DFT results

A full inhibitor layer of 1,2,4-triazole (bound by triazole + OH* → C2H2N3* + H2O) on a-SiO₂ slab with 4.1 surface OH per nm² (1.45 nm² surface unit cell, packing density 3.4 molecules/nm²) was studied in r²SCAN+rVV10 (remark: one patch of a glass that a learned potential made; the full layer is unfavourable at 200 °C and 100 Pa; the slab has a lower form; this layer may not form), where its average N-Si bond length to the surface equals 1.75 Å, its mean Bader charge of the largest adsorbed fragment of a molecule equals -0.81 e and its difference in cell dipole moment, inhibited minus uninhibited surface (positive if its positive end points outward) equals -0.50 e Å.